Computed values

Compound, Symmetry, System, Theory, Remark, Result
AuCl4Li3, R3m, -, WC, doubtful, directionally averaged hole effective mass (harmonic mean) 3.415 m0
Pb3CdS4, P4/mmm, -, r²SCAN, -, directionally averaged hole effective mass (harmonic mean) 0.133 m0
MgCu2SiSSe3, Cm, -1.6% biaxial strain in the (001) plane, GGA-PBEsol, -, directionally averaged hole effective mass (harmonic mean) 0.383 m0; strain energy 2.700 meV per atom; mean in-plane normal stress in the tension-positive convention -1.312 GPa
C22H12Te4, P-1, -, rev-vdW-DF2, doubtful, directionally averaged hole effective mass (harmonic mean) 2.479 m0
Ba6MoWO12, R-3, -, TASK, doubtful, directionally averaged hole effective mass (harmonic mean) 4.268 m0
Ge9Si, I-4, -, GGA-PBEsol, doubtful: the gap is so narrow that the bands may be inverted, directionally averaged hole effective mass (harmonic mean) 0.038 m0
K4NbO12Ta3, Im-3m, -, DFT-LDA, doubtful, directionally averaged hole effective mass (harmonic mean) 1.450 m0
Cd4Se5Sn, I-4, -, HSE, doubtful, directionally averaged hole effective mass (harmonic mean) 5.255 m0
Ac2Sc4O8IBr, I4/mmm, -, GGA-PBEsol, -, directionally averaged hole effective mass (harmonic mean) 1.431 m0
Ba4O5Sr, C2/m, -, GGA-PBEsol, doubtful, directionally averaged hole effective mass (harmonic mean) 1.429 m0
AlNbO6Sr2, Fm-3m, ε_biax = +2.25% in the (111) plane, DFT-LDA, doubtful: the result may have an error that comes from the set-up or the analysis, directionally averaged hole effective mass (harmonic mean) 1.222 m0
CaFO, C2/m, "+3.6% (001) biaxial strain, out-of-plane dimension fixed", GGA-PBEsol, doubtful, directionally averaged hole effective mass (harmonic mean) 6.907 m0
P4S9, P21/c, +2% [100] uniaxial strain, rVV10, doubtful, directionally averaged hole effective mass (harmonic mean) 3.488 m0
C5H12O4, I-4, -, DFT-LDA, -, directionally averaged hole effective mass (harmonic mean) 3.106 m0
Al3Ga3S6Se2Te, Cm, -, GGA-PBEsol, -, directionally averaged hole effective mass (harmonic mean) 0.709 m0
S2Sb, C2/m, -, rev-vdW-DF2, -, directionally averaged hole effective mass (harmonic mean) 0.526 m0
AsK3P2, C2/c, "uniaxially strained by +1.6% along [100], zero transverse strain", GGA-PBEsol, doubtful, directionally averaged hole effective mass (harmonic mean) 2.339 m0
Cs2MgSi, Cmcm, -, r²SCAN, -, directionally averaged hole effective mass (harmonic mean) 0.904 m0; Voigt–Reuss–Hill shear modulus 5.50 GPa; polycrystalline Young's modulus (Hill) 14.49 GPa; Poisson's ratio (Voigt–Reuss–Hill average) 0.317; polycrystalline longitudinal elastic wave velocity vl 2.569 km/s
AsCs2K2Mg4Sb3, I4mm, -, DFT-LDA, -, directionally averaged hole effective mass (harmonic mean) 0.475 m0
AgScSe2, P-3m1, ε_biax = +0.75% in the (10-10) plane, mBJ, -, directionally averaged hole effective mass (harmonic mean) 0.371 m0
Be4MgSSe4, R3m, ε_biax = +2% in the (10-10) plane, EV93, -, directionally averaged hole effective mass (harmonic mean) 0.659 m0
Pb2CdZnO2S2, P3m1, -, rVV10, -, directionally averaged hole effective mass (harmonic mean) 0.599 m0; Voigt–Reuss–Hill shear modulus 22.92 GPa; polycrystalline Young's modulus (Hill) 61.47 GPa; elastic constant C11 97.55 GPa; elastic constant C12 50.23 GPa
S3Se3SnTiZr, R3, -, r2SCAN+D3(BJ), -, directionally averaged hole effective mass (harmonic mean) 0.325 m0
α-cristobalite GeO2, P41212, -, MS2, -, directionally averaged hole effective mass (harmonic mean) 2.647 m0